First-principles data

cubic Ag₂AuAl (space group F4̄3m) was studied in r²SCAN, where its formation energy from the elements equals -0.13 eV per atom.